formula  symmetry  system  functional  remark  result
tetragonal Mn-Fe-Pt compound MnFe₂Pt(1 0 0) surface  I4/mmm, #139  7.2-Å-thick slab  HSE12s  not the ground state  density of states within about 0.2 eV of the Fermi energy 0.236 states/eV per atom; spin polarisation near the Fermi level 6.07 %; maximum site-projected spin moment 4.442 Bohr magnetons
Ta2Ge  Pnma  (100) surface, 6.8 Å film  r2SCAN+SOC  -  density of states within about 0.2 eV of the Fermi energy 0.593 states/eV per atom
AgCu3  P4/nmm  (100) surface, 8.2 Å film  SG4  -  density of states within about 0.2 eV of the Fermi energy 0.336 states/eV per atom
tetragonal Co-Pt-Pd compound CoPt₂Pd(1 1 0) surface  P4/mmm, #123  5.7-Å-thick slab  PBEsol  -  density of states within about 0.2 eV of the Fermi energy 1.385 states/eV per atom; spin polarisation near the Fermi level -33.74 %; maximum site-projected spin moment 2.057 Bohr magnetons